DFT results

Q: What does vdW-DF2 give for neutral Ni on the Pt site (NiPt) (next to 4 Fe, 4 Ni and 4 Pt) in orthorhombic Fe₂Pt₃Ni₃ [#22] (32-atom cell)?
A: The density of states within about 0.4 eV of the Fermi level is 1.052 states/eV per atom, the spin polarisation near the Fermi level is -54.02 %, the net spin moment of the cell is 36.31 μB and the largest spin moment on one atom is 2.937 μB.

Q: What does HSE06 give for a substitutional Se impurity at the S site (SeS) (site 1 of 3) in hexagonal digallium trisulfide [#169] (1 in 18)?
A: The substitution energy is 0.21 eV.

Task: estimate the PBEsol result for orthorhombic Mg₆Sc₆ZrTi₂ [#69].
Answer: volume 21.8 Å³/atom

Q: What does r2SCAN give for tetragonal Sr₅O₄ [#87]?
A: The lattice constant a is 8.326 Å, the lattice constant c is 5.235 Å, the density is 4.595 g/cm³, the mean distance to the nearest neighbour is 2.539 Å and the shortest distance between two atoms is 2.525 Å.

Task: estimate the r2SCAN+D3(BJ)-ATM result for orthorhombic In₂VO₅ [#63].
Answer: calculated band gap 0.38 eV

Task: estimate the r2SCAN result for Au substituting for Ag in Ca2Ni3AgSb4 [P-4m2] (1 in 4).
Answer: density of states within about 0.4 eV of the Fermi level 0.457 states/eV per atom

Q: What does PBEsol give for orthorhombic Ga₃NPSb [#44]?
A: The formation energy is -0.05 eV/atom.

Q: What does PBEsol give for a neutral Fe vacancy (VFe) in triclinic Fe₄Pt₅Ni₄ [#2] (26-atom cell)?
A: The density of states within about 0.4 eV of the Fermi level is 1.027 states/eV per atom, the spin polarisation near the Fermi level is -39.41 %, the net spin moment of the cell is 28.75 μB and the largest spin moment on one atom is 3.028 μB.

Task: estimate the SevenNet-0 (machine-learned potential) result for monoclinic CsPdTe [#12].
Answer: formation energy -0.74 eV/atom

Task: estimate the r2SCAN result for a (100) film of SrAuP (about 8 Å thick (on the ordered crystal's own axes)).
Answer: work function 3.32 eV

Task: estimate the r2SCAN result for a tetragonal Ag₂HgGeTe₄(100) slab [#121] (12.7 Å film).
Answer: mean distance to the nearest neighbour 2.650 Å, distance between the film's outermost nuclei 12.88 Å and shortest distance between two atoms 2.536 Å

Q: What does r2SCAN give for Bi substituting for Al in B2 PdAl [Pm-3m] (1 in 16)?
A: The substitution energy is 2.90 eV.

Q: What does HSE06 give for the (100) surface of Bi2O2S [Pnnm] (3.8 Å film)?
A: The calculated band gap is 2.55 eV.

Q: What does HSE06 give for a monoclinic ordered In₀.₅Ga₀.₅Bi(110) slab [#12] (8.5 Å film) (remark: doubtful: it includes the strain energy of another functional's geometry)?
A: The surface energy is 0.38 J/m2.

Task: estimate the LDA result for Au substituting for Mo in MgMoN2 [P63/mmc] (1 in 8) (remark: doubtful).
Answer: net spin moment of the cell 0.248 μB and largest spin moment on one atom 0.034 μB

Task: estimate the vdW-DF2 result for monoclinic Ir₂As₂TeSe [#4].
Answer: energy of mixing from IrAsTe and IrAsSe in the P213 structure 20.07 meV/atom

Q: What does LDA give for a tetragonal NbRhAu(110) slab [#107] (7.1 Å film)?
A: The density of states within about 0.2 eV of the Fermi level is 0.803 states/eV per atom.

Q: What does mBEEF give for a neutral Ba vacancy (VBa) in tetragonal BaRh₂B₂ [#139] (25-atom cell)?
A: The density of states within about 0.4 eV of the Fermi level is 0.282 states/eV per atom.

Task: estimate the PBEsol result for a (0001) film of Sc₆Sn₂O (about 10 Å thick (on the ordered crystal's own axes), with Al for the outermost Sc).
Answer: mean distance to the nearest neighbour 2.452 Å, height between the outermost atoms 7.919 Å and distance from a replaced site to the nearest atom of the rest of the film 2.644 Å

Q: What does HSE06+D3 give for Bi3SbS2Te4 [Pm]?
A: The mean spacing of the layers is 10.19 Å.

Q: What does HSE06 give for monoclinic In₂GaAl₅N₈ [#8]?
A: The calculated widest gap near the Fermi level is 3.183 eV and the calculated gap between filled and empty levels is 3.183 eV.

Q: What does HSE06 give for a neutral Mn vacancy (VMn) in rhombohedral Mn₂AuN [#166] (28-atom cell)?
A: The density of states within about 0.4 eV of the Fermi level is 0.344 states/eV per atom, the spin polarisation near the Fermi level is 11.80 %, the net spin moment of the cell is 53.13 μB and the largest spin moment on one atom is 4.001 μB.

Task: estimate the HSE06+D3(BJ) result for monoclinic Hf₂Ti₂S₅Se₃ [#6].
Answer: calculated widest gap near the Fermi level 0.600 eV and calculated gap between filled and empty levels 0.600 eV

Task: estimate the M08-HX result for a neutral Se vacancy (VSe) (site 5 of 5) in monoclinic Nb₂Se₉ [#15] (44-atom cell).
Answer: calculated widest gap near the Fermi level 3.769 eV and calculated gap between filled and empty levels 3.769 eV